Simulation summary

hybrid DFT (HSE06) gives the boron-vacancy pair (B_Si–V_N) in beta-silicon nitride (charge +1, spin 1/2, on the N site with 3 Si at a mean 1.73 Å, about Cs symmetry, nucleus: N with 3 Si at 1.70 to 1.75 Å, 1.7 Å from the atom with the most spin, mean of 2 alike) (remark: this charge is never the stable one) a p-projected spin magnetization within the atom's PAW sphere of 0.023 electrons. transition-state theory on rev-vdW-DF2//r²SCAN+rVV10 gives tetrakis(dimethylamido)molybdenum adsorbed on a full inhibitor layer of (dimethylamino)trimethylsilane (bound by SiMe3(NMe2) + H* → SiC3H9* + C2H7N; 2.7 per nm²) on amorphous Al2O3 with 7.2 OH per nm² (1.11 nm² cell) (remark: not checked against measurements; one patch of a glass that a learned potential made; the slab has a lower form; with estimated vibrations) a log10 of the molecular desorption rate constant in s⁻¹ at 150 °C of 12.8. CCSD(T)//ωB97X-D3(BJ) predicts that gaseous Al(vinyl)Cl (name: chloro(vinyl)aluminium) (remark: not checked against measurements) has a vertical ionisation energy (VIE) of 7.85 eV, an adiabatic IE of 6.99 eV, a vertical electron affinity of 1.24 eV, an EA_ad of 1.73 eV and a VDE of the anion of 2.13 eV. r²SCAN+rVV10 predicts that tetragonal P42/nmc Hf₀.₅Zr₀.₅O₂ with Ba substituting 3.12% of the cation sites and charge-compensating vacancies on 1.56% of the O sites (film constrained in plane to the (001) net of the polar phase, biaxially strained by +3%, own lowest-energy orientation, alloy modeled by one Zr₁₆Hf₁₅BaO₆₃ SQS) (remark: this method missed its lab check; the tetragonal cell is distorted, and is tetragonal only on average; linear only in small fields) has an average low-frequency dielectric constant at constant strain of 33.4, a static relative permittivity perpendicular to the film plane, strain held fixed, 4-fold axis lying in the plane of 38.6, a minimum principal static dielectric constant (clamped, constant strain) of 22.2, an intermediate principal component of the static permittivity tensor (clamped) of 38.6 and an ε_max^S (static, largest principal value) of 39.3. DFT-PBEsol gives monolayer In₂S₃ in the α-In₂Se₃ structure (at +4% biaxial strain, in a form that is polar, but stacked as AbBaC, on the polar form's lattice) (remark: not checked against measurements) an energy relative to the polar form of 3.48 meV per 5-atom cell. LAK on r²SCAN geometries gives a Ga atom (with a share of the trapped electrons; neighbours O at 1.83, 1.85 and 1.87 Å; nearest metal Ga at 2.56 Å; 1.56 Å from the defect) at an O vacancy (charge 0; the missing O was bonded to 1 In and 2 Ga; nearest metals Ga at 1.5 Å, Ga at 1.6 Å, In at 2.3 Å, Zn at 3.1 Å and Ga at 3.4 Å) in amorphous In-Ga-Zn oxide (In:Ga:Zn = 1:1:2) (remark: such values missed their lab check; a learned potential made the glass; the sign means little, as η is near 1) a ⁷¹Ga QCC (C_Q) of -9.1 MHz and an electric field gradient asymmetry parameter of 0.97. optB88-vdW//r²SCAN+rVV10 predicts that the reaction WCl5 → WCl4* + Cl* at a full inhibitor layer of aniline (bound by aniline → C6H6N* + ½ H2; 2.0 per nm²) on clean W(110) surface (lateral cell area: 1.48 nm²) (remark: not checked against measurements; the inhibitors move aside, over an unknown barrier) has a reaction energy to the adsorbed products, relative to the separated reactants of -4.30 eV. rev-vdW-DF2 gives the reaction TaNCl* → TaCl* + N* on N-terminated ε-TaN(10-11) (remark: the saddle has no imaginary mode on a rigid slab) a length of the breaking Ta-N bond in the transition state of 3.34 angstrom, a net adsorbate charge at the transition state from Bader analysis of -0.59 e and a ZPE correction to the forward barrier of -0.03 eV. r²SCAN ΔSCF on r²SCAN+rVV10 geometries gives a Br atom (bonded to Al; accepting an H bond from O; one of 2 alike) of intact adsorbed AlBr3 on (101)-oriented α-cristobalite SiO₂ with a single-silanol surface concentration of 4.9 × 10¹⁴ cm⁻² (adsorption density 0.61 nm⁻²) (remark: not checked against measurements) a Br 3d5/2 core-electron binding energy shift (ΔCEBE) relative to Br bound to Al in an isolated AlBr₃ molecule of -1.24 eV, a ΔBE_initial(Br 3d5/2) vs. Br bonded to Al in AlBr₃(g) of -0.59 eV and an electronic relaxation part of the bromine 3d5/2 XPS shift, referenced to Br attached to Al in AlBr₃ vapour of -0.65 eV. a collision-limit estimate on ωB97M(2)//PBE0-D3(BJ) gives the gas-phase reaction GaH3 → GaH2 + H (remark: not checked against measurements) a log10 k∞ (s⁻¹), upper bound, 200 °C of -20.5, a log10 k∞ (s⁻¹), upper bound, 300 °C of -13.9 and a log10 k∞ (s⁻¹), upper bound, 400 °C of -9.3. r²SCAN+rVV10 predicts that the etch step *CuF + *F → CuF2(g) (the Cu is an adatom, and takes F from the terrace) on Cu(100) with 3.9×10¹⁴ F/cm² on its terrace (lateral cell area of 1.01 nm²) (remark: not checked against measurements; a higher saddle may lie on the way) has an activation energy Ea of 0.22 eV and an Ea,rev (from the adsorbed products) of 0.40 eV. HSE06 on r²SCAN geometries predicts that an O atom (bonded to 1 In, 2 Ga and 1 Zn at 1.85 to 2.50 Å) in amorphous InGaZnO₄ with a low mass density of 5.53 g cm⁻³ (undefected host, quenched structure no. 8) (remark: such values missed their lab check; a learned potential made the glass) has a ¹⁷O C_Q of 2.90 MHz. ωB97M-V//ωB97X-D3(BJ) gives the gas-phase dissociation SnMe2I2⁻ → SnMe2I⁻ + I (remark: not checked against measurements) a ΔE_diss(0 K) of 1.84 eV. HSE06 on r²SCAN geometries predicts that a Zn atom (bonded to 5 O; to 4 O without the defect; 1.92 Å from the defect) at an O vacancy (charge +2; the missing O was bonded to 2 In, 1 Ga and 1 Zn; nearest metals Zn at 1.9 Å, Ga at 2.0 Å, In at 2.4 Å, In at 2.6 Å and Ga at 3.3 Å) in amorphous mixed oxide of indium, gallium and zinc in the atomic proportions 2:1:2 (remark: such values missed their lab check; a learned potential made the glass) has a ⁶⁷Zn quadrupolar coupling constant C_Q of -4.5 MHz. r²SCAN + Boltzmann transport with electron-phonon scattering predicts that Heusler MgNi2In (Fm-3m) (remark: this method missed its lab check) has a phonon-limited electrical resistivity at 295 K of 6.35 micro-ohm cm and a carrier mean free path of the electrons at 295 K, as the ρλ product over the electron-phonon resistivity of 11.9 nm. RPBE//rev-vdW-DF2 gives CH3CH2CH2CH2 adsorbed on Ir(111) (remark: the same calculation in rev-vdW-DF2 missed its lab check) a formation energy with CH₄(g) and H₂(g) as reference states of 3.31 eV. DFT (r2SCAN) predicts that interstitial hydrogen at the coincidence boundary between the (110) face of tetragonal MoSi₂ and the Ti-terminated TiN(111) surface (1 solute per 0.71 nm², 4:9 surface unit cell match, twist angle 0.1°, TiN strain 0.9% and 0.6%) (remark: not checked against measurements; an idealized interface, with no sites tried inside the TiN) has an E_seg,min (bulk interstitial reference in MoSi₂, negative = bound) of -1.39 eV. ωB97X-D3(BJ) gives gaseous MoO2(NH2)2⁺ (doublet, cation of: diamidodioxomolybdenum) a distance between the central Mo atom and a coordinating O atom of 1.659 angstrom, a shortest central atom–ligand distance d(Mo–N) of 1.905 angstrom, a largest Mo–N separation between centre and ligand of 2.125 angstrom, a θ(N–Mo–N) of 106 degrees, a smallest N–Mo–O bond angle of 106 degrees and a largest angle subtended at Mo by N and O of 113 degrees. DFT (r2SCAN) gives nickel at an interstitial site (Niᵢ) in rocksalt magnesium oxide (neutral charge state) (remark: rough, as an atom is too loosely held to be harmonic) an on-site force constant of Ni along the softest direction of 5.9 eV/Å², an on-site force constant of Ni along the intermediate principal axis of 27.6 eV/Å² and a maximum principal value of the onsite force-constant tensor Φii of the nickel atom of 30.5 eV/Å². RPBE on rescaled r²SCAN geometries gives an unsupported (10-10) film with a thickness of 1.41 nm, made of Ru (ruthenium) (P6₃/mmc) (12-atomic-layer slab, Ru termination on both sides, each cut 0.78 Å above the adjacent layer, 300 K, current ∥ [1-210]) (remark: not checked against measurements; functionals differ widely on its moments) a ballistic electrical conductance per unit transverse length of 24.6 G₀/nm, a conductance per unit cross-section in the ballistic limit of 1.34 ×10¹⁵ S/m², a specific ballistic conductance (G/A) divided by its bulk value of 0.936, a bulk-normalized conductivity (CRTA, same τ as bulk) of 0.697 and a relative contribution of the majority spin channel to the total ballistic conductance of 52 %. optB88-vdW//rev-vdW-DF2 predicts that Mo(CH₂CHCHCH₂)₂* dissociation into Mo(CH₂CHCHCH₂)* and CH₂CHCHCH₂* on Mo(110) (remark: this method puts whole depositions too far uphill) has a reaction energy for separately adsorbed reactants and products of -0.07 eV. B3LYP-D4/C-PCM predicts that the second transition state in the aqueous cleavage of the Si-H bond of SiF3-H by HF2⁻ (3 further explicit waters, etchant at 1 mol/L, associative path; at this point: Si-F forms and 2 H transfers) has a Si–H_LG distance (LG: leaving group) of 1.479 angstrom, an imag. freq. (abs. value) of 109 cm-1, a r(Si–F, forming) of 2.267 angstrom and a forming bond–leaving group bond angle of 79 degrees. CCSD(T)//ωB97X-D3(BJ) gives the process HfH₃(SH)(g) + e⁻ → HfH₂(SH)(g) + H⁺(g) + 2e⁻ (remark: not checked against measurements) a thermochemical threshold at 0 K of 16.95 eV. DFT (r2SCAN) gives the fluorine-nitrogen pair (F_O–N_O) in HfZrO₄ (HZO) (Pc) (polar orthorhombic phase, Hf and Zr in alternate (001) planes, charge +2, at a 3-fold site of O, C1 symmetry, atom: the defect's N, with 1 O, 2 Zr and 1 Hf as neighbours) (remark: the structure may be metastable in r2SCAN) an ωE (stiffest axis, all other atoms clamped) of 678 cm-1, a middle principal Einstein frequency of the atom with the rest of the lattice held fixed of 515 cm-1 and an Einstein-oscillator wavenumber ν̃_E for one atom vibrating along its axis of smallest force constant in an otherwise rigid lattice of 426 cm-1.